{"compound": "Mo3Al", "space_group": "No. 71", "method": "DFT (PBEsol)", "room-temperature resistivity [μΩ·cm]": 27, "measured": "Mo3Al (Pm-3n): resistivity 45.9 μΩ cm (293 K)"}
{"compound": "Ag2ZnGa", "space_group": "No. 119", "method": "r2SCAN meta-GGA", "room-temperature resistivity [μΩ·cm]": 14}
{"compound": "TiPd7", "space_group": "No. 225", "method": "DFT (PBEsol)", "room-temperature resistivity [μΩ·cm]": 18}
{"compound": "WNb6Pd", "space_group": "No. 139", "method": "r2SCAN meta-GGA", "room-temperature resistivity [μΩ·cm]": 23}
{"compound": "Si5C", "space_group": "No. 44", "system": "P = 3 GPa", "method": "DFT (PBEsol)", "remark": "doubtful", "room-temperature resistivity [μΩ·cm]": 61}
{"compound": "CaZnSi", "space_group": "No. 129", "method": "r2SCAN meta-GGA", "room-temperature resistivity [μΩ·cm]": 43}
{"compound": "TiAgCu4", "space_group": "No. 216", "method": "r2SCAN meta-GGA", "room-temperature resistivity [μΩ·cm]": 55}
{"compound": "Ta2Pd", "space_group": "No. 129", "method": "r2SCAN meta-GGA", "room-temperature resistivity [μΩ·cm]": 23}
{"compound": "Y2Zn6Sn", "space_group": "No. 164", "method": "DFT (PBEsol)", "room-temperature resistivity [μΩ·cm]": 35}
{"compound": "Ta2AuAl", "space_group": "No. 35", "method": "r2SCAN meta-GGA", "room-temperature resistivity [μΩ·cm]": 32}
{"compound": "PtCu3", "space_group": "No. 65", "system": "same cell size and shape as PtPd3", "method": "r2SCAN meta-GGA", "room-temperature resistivity [μΩ·cm]": 9, "measured": "unstrained PtCu3 (disordered fcc (A1), Fm-3m): resistivity 1.8 μΩ cm (298 K, phonon part only, residual resistivity subtracted)"}
{"compound": "V2Pd", "space_group": "No. 129", "method": "DFT (PBEsol)", "room-temperature resistivity [μΩ·cm]": 22}
{"compound": "Au3AgCu2", "space_group": "P4/mmm", "system": "on the lattice of Pd3AgCu2", "method": "DFT (PBEsol)", "room-temperature resistivity [μΩ·cm]": 2}
{"compound": "MgAu2ZnAl", "space_group": "No. 156", "method": "DFT (PBEsol)", "room-temperature resistivity [μΩ·cm]": 8}
{"compound": "Ti6AlSiC4", "space_group": "No. 187", "method": "DFT (PBEsol)", "room-temperature resistivity [μΩ·cm]": 24}
{"compound": "TiNbIn2", "space_group": "P4/mmm", "method": "r2SCAN meta-GGA", "room-temperature resistivity [μΩ·cm]": 16}
{"compound": "Hf2Zr3Rh", "space_group": "R-3m", "method": "r2SCAN meta-GGA", "room-temperature resistivity [μΩ·cm]": 86}
{"compound": "NbNiGe", "space_group": "No. 129", "method": "DFT (PBEsol)", "room-temperature resistivity [μΩ·cm]": 31}
{"compound": "TaW6", "space_group": "R-3m", "method": "DFT (PBEsol)", "room-temperature resistivity [μΩ·cm]": 5}
{"compound": "Zr6InSi", "space_group": "Pm-3", "method": "r2SCAN meta-GGA", "remark": "doubtful", "room-temperature resistivity [μΩ·cm]": 115}
{"compound": "Zr2PtSi2", "space_group": "No. 127", "method": "DFT (PBEsol)", "room-temperature resistivity [μΩ·cm]": 91}
{"compound": "barium diazenide", "space_group": "No. 139", "method": "r2SCAN meta-GGA", "room-temperature resistivity [μΩ·cm]": 16}
{"compound": "Pt5InSi", "space_group": "No. 123", "method": "DFT (PBEsol)", "room-temperature resistivity [μΩ·cm]": 17}
{"compound": "CV2", "space_group": "No. 164", "method": "r2SCAN meta-GGA", "room-temperature resistivity [μΩ·cm]": 23}
{"compound": "Sc4IrPd3", "space_group": "No. 123", "method": "DFT (PBEsol)", "room-temperature resistivity [μΩ·cm]": 14}
{"compound": "Sc3Pd2Zn", "space_group": "P4/mmm", "method": "DFT (PBEsol)", "room-temperature resistivity [μΩ·cm]": 21}
{"compound": "VW2CN2", "space_group": "Amm2", "system": "on the lattice of NbW2CN2", "method": "DFT (PBEsol)", "room-temperature resistivity [μΩ·cm]": 26}
{"compound": "YHf2N3", "space_group": "P-3m1", "method": "r2SCAN meta-GGA", "room-temperature resistivity [μΩ·cm]": 15}
{"compound": "Y3PdCu2", "space_group": "P4/mmm", "method": "r2SCAN meta-GGA", "room-temperature resistivity [μΩ·cm]": 26}
{"compound": "AgSb2", "space_group": "No. 164", "method": "DFT (PBEsol)", "room-temperature resistivity [μΩ·cm]": 14}
{"compound": "MgZrIrRh", "space_group": "No. 216", "system": "same cell size and shape as MgTiIrRh", "method": "DFT (PBEsol)", "room-temperature resistivity [μΩ·cm]": 7}
{"compound": "TaNb2TiN4", "space_group": "No. 156", "system": "same cell size and shape as TaNb2VN4", "method": "DFT (PBEsol)", "room-temperature resistivity [μΩ·cm]": 31}